DFT results

We ran DFT (LDA) on a bilayer of H-WSeTe (Se-W-Te from the bottom) in AbA AbA stacking (stacking order: bottom → top, anions: uppercase) (remark: not checked against measurements) and found that its energy relative to AbA BcB stacking is 82.75 meV per unit cell, its interlayer spacing between the facing atomic planes is 3.968 Å and its electrostatic potential step (vacuum above minus below) is 1256.6 mV.
We ran r2SCAN+rVV10 on a bilayer of MoSSe (S-Mo-Se from the bottom) on MoSSe (Se-Mo-S from the bottom) in AbA AbA stacking (at +2% biaxial strain, sites lettered from the bottom, anions in capitals) (remark: not checked against measurements) and found that its energy relative to AbA BcB stacking is 79.84 meV per unit cell and its interlayer spacing between the facing atomic planes is 3.701 Å.